Simulation summary

Task: estimate the DFT-r2SCAN result for Sc₈As₃Te₃Se (R-3m).
Answer: density of states within about 0.4 eV of the Fermi level 0.518 states/eV per atom

Task: estimate the LAK result for MgNi2Sb (Fm-3m).
Answer: density of states within about 0.4 eV of the Fermi level 0.428 states/eV per atom

Q: What does DFT-r2SCAN give for a Br-for-Te substitution (3-fold site) in delta-Sb₂Te (sublattice concentration 1/12)?
A: The density of states within about 0.4 eV of the Fermi level is 0.288 states/eV per atom.

Task: estimate the PBEsol+SOC result for a Pb-for-Sn substitution in ordered Ta₀.₅Nb₀.₅Sn₂ (I4/mcm) (sublattice concentration 1/16).
Answer: density of states within about 0.4 eV of the Fermi level 0.596 states/eV per atom

Q: What does DFT-r2SCAN give for a neutral Au vacancy (next to 12 Au) in VAu4 (Fmmm) (30-atom cell)?
A: The density of states within about 0.4 eV of the Fermi level is 0.476 states/eV per atom, the net spin moment of the cell is 0.052 μB and the largest spin moment on one atom is 2.119 μB.

Q: What does DFT-PBEsol give for a Zn-for-Pt substitution in Ni₂PtMn (I-4m2) (sublattice concentration 1/8)?
A: The density of states within about 0.4 eV of the Fermi level is 1.158 states/eV per atom, the net spin moment of the cell is 0.000 μB and the largest spin moment on one atom is 3.114 μB.

Task: estimate the DFT (LDA) result for Sn₃CuAu₂ (Cmcm).
Answer: density of states within about 0.4 eV of the Fermi level 0.377 states/eV per atom

Q: What does HISS give for GaAlFe₆Si₄ (P6/mmm)?
A: The density of states within about 0.4 eV of the Fermi level is 0.206 states/eV per atom, the spin polarisation near the Fermi level is -22.45 % and the largest spin moment on one atom is 2.481 μB.

Q: What does SOGGA give for a Mo-for-Cu substitution (2-fold site) in paramelaconite (Cu₄O₃) (sublattice concentration 1/16)?
A: The density of states within about 0.4 eV of the Fermi level is 0.483 states/eV per atom and the largest spin moment on one atom is 2.208 μB.

Task: estimate the M11-L result for a neutral Sr-site vacancy (site 1 of 2) in Al₂TiSr₃O₉ (P-3m1) (45-atom supercell).
Answer: density of states within about 0.4 eV of the Fermi level 0.665 states/eV per atom

Task: estimate the DFT-HSE06 result for an O-for-N substitution (site 4 of 5) in Cr₂Ti₆C₃N₅ (P1) (sublattice concentration 1/10).
Answer: density of states within about 0.4 eV of the Fermi level 0.187 states/eV per atom, spin polarisation near the Fermi level -35.40 %, net spin moment of the cell 8.094 μB and largest spin moment on one atom 2.323 μB

Q: What does DFT-r2SCAN give for a neutral Ru-site vacancy (next to 3 Mo, 8 Ru and 1 W) in ordered W₀.₂₅Mo₀.₇₅Ru₃ (P-6m2) (48-atom supercell)?
A: The density of states within about 0.4 eV of the Fermi level is 0.960 states/eV per atom.

Q: What does DFT-PBEsol give for P substituting for C (next to 3 Ti and 3 W) in Zr2WTi2C5 (R3m) (1 in 20)?
A: The density of states within about 0.4 eV of the Fermi level is 0.211 states/eV per atom.

Q: What does DFT-HSE06 give for an As-for-C substitution (site 4 of 7) in GeSi₇C₇Sn (R3m) (14.3% As-doped)?
A: The density of states within about 0.4 eV of the Fermi level is 0.140 states/eV per atom.

Q: What does DFT-r2SCAN give for a neutral Ir-site vacancy in Ir₃Cr (P6₃/mmc) (24-atom supercell)?
A: The density of states within about 0.4 eV of the Fermi level is 0.791 states/eV per atom, the spin polarisation near the Fermi level is 26.50 %, the net spin moment of the cell is 8.017 μB and the largest spin moment on one atom is 2.473 μB.

Q: What does mTASK give for a neutral Nb vacancy in NbPd9Al2 (P4/mmm) (48-atom cell) (remark: doubtful: the cells may differ in a second way, such as a distortion that only some of them made, so their differences needn't come from the stated change)?
A: The density of states within about 0.4 eV of the Fermi level is 0.472 states/eV per atom.

Q: What does vdW-DF3-opt2 give for tetragonal AlPt₃ (P4/mbm)?
A: The density of states within about 0.4 eV of the Fermi level is 0.536 states/eV per atom.

Task: estimate the HSEsol result for an Y-for-Ca substitution in Pd₉Ca₂Sb₄ (P-3m1) (25% Y-doped).
Answer: density of states within about 0.4 eV of the Fermi level 0.365 states/eV per atom

Task: estimate the rMS-RPBEl result for a neutral Ag-site vacancy (14-fold site) in Ag₃Au₂Mg₄ (P-3m1) (36-atom supercell).
Answer: density of states within about 0.4 eV of the Fermi level 0.278 states/eV per atom

Task: estimate the DFT-r2SCAN result for a Cd-for-In substitution in InPt₆W (P4/mmm) (sublattice concentration 1/4).
Answer: density of states within about 0.4 eV of the Fermi level 0.580 states/eV per atom

Q: What does r²SCAN+rVV10 give for AgMnSc₂C (P4/mmm) (remark: not the ground state)?
A: The density of states within about 0.4 eV of the Fermi level is 0.497 states/eV per atom, the spin polarisation near the Fermi level is -2.39 % and the largest spin moment on one atom is 3.217 μB.

Q: What does DFT-HSE06 give for a Te-for-Se substitution in Tl₂Pd₃Se₂ (R-3m) (sublattice concentration 1/8)?
A: The density of states within about 0.4 eV of the Fermi level is 0.403 states/eV per atom.

Task: estimate the DFT-HSE06 result for InTi₂N (P6₃/mmc).
Answer: density of states within about 0.4 eV of the Fermi level 0.382 states/eV per atom

Task: estimate the optB86b-vdW result for Al₂ZnCu₂ (P2/c).
Answer: density of states within about 0.4 eV of the Fermi level 0.234 states/eV per atom

Q: What does r²SCAN+D3(BJ) give for a Pb-for-Sn substitution (site 3 of 4) in Sn₉La₂Mg (P4/mmm) (sublattice concentration 1/18)?
A: The density of states within about 0.4 eV of the Fermi level is 0.469 states/eV per atom.

Q: What does DFT-r2SCAN give for MoAl4 (Cm)?
A: The density of states within about 0.4 eV of the Fermi level is 0.337 states/eV per atom.

Q: What does DFT-r2SCAN give for In₄AuPd₁₅ (P4/mmm)?
A: The density of states within about 0.4 eV of the Fermi level is 0.761 states/eV per atom.

Task: estimate the AM05 result for Ti₅ZrGe₃ (Amm2).
Answer: density of states within about 0.4 eV of the Fermi level 0.777 states/eV per atom

Task: estimate the DFT-PBEsol result for GaIn₆Sb₇ (C2/m).
Answer: density of states within about 0.4 eV of the Fermi level 0.577 states/eV per atom

Task: estimate the HSE03 result for a Sb-for-Sn substitution (site 1 of 3) in ordered Sn₀.₃Ge₀.₆Si₀.₁ (Cm) (sublattice concentration 1/9).
Answer: density of states within about 0.4 eV of the Fermi level 0.183 states/eV per atom

Task: estimate the DFT-HSE06 result for a neutral O-site vacancy (next to 1 In, 1 Ir and 1 Sc) in InIrSc₂O₈ (Cmmm) (24-atom supercell).
Answer: density of states within about 0.4 eV of the Fermi level 0.216 states/eV per atom

Task: estimate the HISS result for a W-for-Nb substitution in Ni₅Nb (F-43m) (sublattice concentration 1/4).
Answer: density of states within about 0.4 eV of the Fermi level 0.435 states/eV per atom